Simulation summary

ordered Zr0.75Ti0.25N(100) surface (I4/mmm), 4.5 Å film by HSE → workfunction 2.36 eV